First-principles data

With r2SCAN+rVV10, we obtain for Ti2S3Se (Pm) a cell volume per atom of 20 Å³/atom.